Simulation summary

| Crystal | Space group | Functional | Calculated E_g (direct) [eV] |
|---|---|---|---|
| GaBP2 | P3m1 | hybrid DFT (HSE06) | 1.207 |